compound & space group & system & method & result \\
\hline
A15 Nb₃Au & - & substitutional As on the Nb site, substitution level 1/24 & HISS & DOS within ~0.4 eV of E_F 0.747 states/eV per atom \\
ScCu6Si2 & P4/mmm & - & SG4 & DOS within ~0.4 eV of E_F 0.346 states/eV per atom \\
Ni₁₂AlSi₃ & P4/mmm & - & DFT (LDA) & DOS within ~0.4 eV of E_F 0.794 states/eV per atom \\
Pt2ZnGa2 & P-3m1 & Ag substituting for Pt, 8.33% Ag & MS-PBEl & DOS within ~0.4 eV of E_F 0.287 states/eV per atom \\
La₂Ga₂Sn & P4/mbm & substitutional Si on the Ga site, substitution level 1/12 & HSE03 & DOS within ~0.4 eV of E_F 0.453 states/eV per atom \\
Ba₂Mg₃Si₄ & C2/m & substitutional Al on the Mg site (site 2 of 3), Al doping level: 16.7% & r²SCAN+rVV10 & DOS within ~0.4 eV of E_F 0.289 states/eV per atom \\
cubic perovskite strontium ferrate(IV) & - & substitutional vanadium on the Fe site, substitution level 1/7 & DFT-PBEsol & DOS within ~0.4 eV of E_F 0.245 states/eV per atom; spin polarisation near the Fermi level -36.83 %; cell spin magnetic moment 19.98 μB; largest single-site spin moment (m_max) 2.653 μB \\
orthorhombic SrCuO₂ & - & - & HISS & DOS within ~0.4 eV of E_F 0.111 states/eV per atom \\
Zr10In3Bi3 & P-62m & neutral Zr vacancy (8-fold site), 32-atom cell & DFT (r2SCAN) & DOS within ~0.4 eV of E_F 0.680 states/eV per atom \\
BaCaBi & P4/nmm & - & r²SCAN+rVV10 & DOS within ~0.4 eV of E_F 1.131 states/eV per atom \\
Y5Si3 & P63/mcm & - & DFT (r2SCAN) & DOS within ~0.4 eV of E_F 0.563 states/eV per atom \\
Zr₂NiCu₃Si₄ & P4̄m2 & substitutional Ag on the Cu site (site 1 of 3), substitution level 1/12 & r²SCAN+SOC & DOS within ~0.4 eV of E_F 0.240 states/eV per atom \\
TaVRh6 & P4/mmm & Ti substituting for Ta, 1 in 4 & HSE12s & DOS within ~0.4 eV of E_F 0.395 states/eV per atom \\
BaSrLaO₃ & C2/c & - & AM05 & DOS within ~0.4 eV of E_F 0.264 states/eV per atom \\
TiMoS₂Se₂ & Pm & neutral antisite Ti on the Mo sublattice (next to 5 S and 1 Se), calculated in a cell of 24 atoms & GFN1-xTB (tight binding) & DOS within ~0.4 eV of E_F 0.685 states/eV per atom \\
Y₄ZrN₅ & I4/m & neutral antisite Zr on the Y sublattice, calculated in a cell of 30 atoms & DFT-PBEsol & DOS within ~0.4 eV of E_F 0.179 states/eV per atom \\